Computed values

PBE+D3(BJ) run on S7Sb8Se2Te3 (Pm, #6) finished: volume = 26.1 Å³/atom